Simulation summary

- trigonal In₂GeSTe₂ (112̄0) (#156), 8.3-Å-thick slab: optPBE-vdW work function Φ 4.80 eV
- rhombohedral Co₂PdNi₅ (112̄0) (#160), 6.3-Å-thick slab: DFT-PBEsol work function Φ 4.65 eV
- trigonal Zr₆CO₂ (101̄0) (#162), 4.9-Å-thick slab: DFT-r2SCAN work function Φ 3.14 eV
- orthorhombic AgCu₅ (010) (#65), 16.4-Å-thick slab: DFT-PBEsol work function Φ 4.61 eV